Simulation summary

| Crystal | Symmetry | Case | Method | Remark | Result | measured |
|---|---|---|---|---|---|---|
| MoInO$_{2}$ | R$\bar{3}$m | - | PET-MAD-S 1.6 (machine-learned potential) | - | lowest optical phonon frequency at Γ (imaginary shown as negative) 58.93 cm-1 | - |
| MnFe$_{3}$Se$_{4}$ | P$\bar{4}$2m | - | PBEsol | - | lowest optical phonon frequency at Γ (imaginary shown as negative) 70.49 cm-1 | - |
| Ca$_{2}$Pd$_{2}$Ag | C2/c | - | PBEsol | - | lowest optical phonon frequency at Γ (imaginary shown as negative) 61.77 cm-1 | - |
| AuPSe$_{2}$ | Pm | - | rev-vdW-DF2 | - | lowest optical phonon frequency at Γ (imaginary shown as negative) 22.90 cm-1 | - |
| WCu$_{2}$Zn | P4/mmm | - | PBEsol | - | lowest optical phonon frequency at Γ (imaginary shown as negative) 116.3 cm-1 | - |
| GeZrO3 | R3m | - | vdW-DF-cx | - | lowest optical phonon frequency at Γ (imaginary shown as negative) 170.3 cm-1 | - |
| C$_{26}$H$_{17}$F$_{2}$NO$_{4}$ | P$\bar{1}$ | at 2 GPa | rVV10 | - | lowest optical phonon frequency at Γ (imaginary shown as negative) 40.10 cm-1 | - |
| Mn$_{2}$Sb$_{3}$ | R$\bar{3}$c | - | PET-OMat-S (machine-learned potential) | - | lowest optical phonon frequency at Γ (imaginary shown as negative) 58.70 cm-1 | - |
| VAl$_{4}$ | I4/m | - | PBEsol | - | lowest optical phonon frequency at Γ (imaginary shown as negative) 220.6 cm-1 | - |
| Ag$_{3}$NO$_{4}$ | P$\bar{4}$3m | - | optPBE-vdW | - | lowest optical phonon frequency at Γ (imaginary shown as negative) -28.84 cm-1 | - |
| Zr$_{3}$Pt | Cmcm | - | PET-OMat-S (machine-learned potential) | - | lowest optical phonon frequency at Γ (imaginary shown as negative) 63.31 cm-1 | - |
| Ta$_{8}$In | I4/mmm | - | PBEsol | - | lowest optical phonon frequency at Γ (imaginary shown as negative) 68.68 cm-1 | - |
| CsRbMg$_{2}$Bi$_{2}$ | P4mm | - | PBEsol | - | lowest optical phonon frequency at Γ (imaginary shown as negative) 49.73 cm-1 | - |
| Sc$_{3}$O | P6$_{3}$/mcm | - | r2SCAN | - | lowest optical phonon frequency at Γ (imaginary shown as negative) 163.8 cm-1 | - |
| Ni$_{5}$CuGe$_{2}$ | R$\bar{3}$m | - | PBEsol | - | lowest optical phonon frequency at Γ (imaginary shown as negative) 78.38 cm-1 | - |
| Pd$_{2}$Si$_{3}$ | P$\bar{4}$c2 | - | PET-OMat-S (machine-learned potential) | - | lowest optical phonon frequency at Γ (imaginary shown as negative) -60.89 cm-1 | - |
| Ba2NiO4 | Fd-3m | - | SevenNet-l3i5 (machine-learned potential) | - | lowest optical phonon frequency at Γ (imaginary shown as negative) -50.71 cm-1 | - |
| C12H10Br2CdN2O4 | P-1 | - | MACE-MPA-0+D3(BJ) (machine-learned potential) | doubtful: it relaxed to a cell whose proportions differ from the given one's by over 8% | lowest optical phonon frequency at Γ (imaginary shown as negative) 21.82 cm-1 | - |
| Si$_{6}$S$_{5}$ | C2/m | - | PET-OMat-S (machine-learned potential) | - | lowest optical phonon frequency at Γ (imaginary shown as negative) -150.8 cm-1 | - |
| Ba$_{6}$AlSbAs | P$\bar{6}$ | - | PET-OMat-S (machine-learned potential) | - | lowest optical phonon frequency at Γ (imaginary shown as negative) 35.49 cm-1 | - |
| Y$_{2}$NiPdGe | Imm2 | - | PET-OMat-S (machine-learned potential) | - | lowest optical phonon frequency at Γ (imaginary shown as negative) 82.64 cm-1 | - |
| CaPb$_{2}$Te$_{2}$Se | Immm | - | PBEsol | - | lowest optical phonon frequency at Γ (imaginary shown as negative) 39.64 cm-1 | - |
| Fe2Pt2CuNi2 | C2/m | - | PET-OMat-S (machine-learned potential) | - | lowest optical phonon frequency at Γ (imaginary shown as negative) 102.9 cm-1 | - |
| MgHg4Se2Te3 | I-4m2 | - | r2SCAN | - | lowest optical phonon frequency at Γ (imaginary shown as negative) 14.73 cm-1 | - |
| CS2 | P42/mnm | +1.5% biaxial strain in the (001) plane | PET-OMAD-S+D3(BJ) (machine-learned potential) | doubtful: it relaxed to a cell whose proportions differ from the given one's by over 8% | lowest optical phonon frequency at Γ (imaginary shown as negative) 36.40 cm-1 | - |
| GaAlB$_{2}$P$_{4}$ | P3m1 | - | PET-MAD-S 1.6 (machine-learned potential) | - | lowest optical phonon frequency at Γ (imaginary shown as negative) 84.85 cm-1 | - |
| MgInGaTe$_{4}$ | I$\bar{4}$ | - | MACE-MPA-0 (machine-learned potential) | - | lowest optical phonon frequency at Γ (imaginary shown as negative) 53.53 cm-1 | - |
| CuTl$_{5}$ | P4/mmm | - | PBEsol | - | lowest optical phonon frequency at Γ (imaginary shown as negative) 14.54 cm-1 | - |
| cesium uranyl tetrachloride | C2/m | - | r2SCAN | - | lowest optical phonon frequency at Γ (imaginary shown as negative) 35.87 cm-1; ε$_{∞}$ (isotropic average) 2.763; directionally averaged long-wavelength refractive index 1.662 | refractive index 1.608 (at 589 nm, least principal value) |
| NaCoRhF6 | P312 | - | PET-OMat-S (machine-learned potential) | - | lowest optical phonon frequency at Γ (imaginary shown as negative) 116.5 cm-1 | - |
| VMoPt$_{4}$ | Pmmm | - | MACE-MPA-0 (machine-learned potential) | - | lowest optical phonon frequency at Γ (imaginary shown as negative) 70.54 cm-1 | - |
| ZrVNbSb | I4/mmm | - | PBEsol | - | lowest optical phonon frequency at Γ (imaginary shown as negative) 83.61 cm-1 | - |